DFT results

| Crystal | Space group | Theory | Net moment [μB/atom] |
|---|---|---|---|
| trigonal LiScMo3O8 | P3m1 | r2SCAN | 0.00 |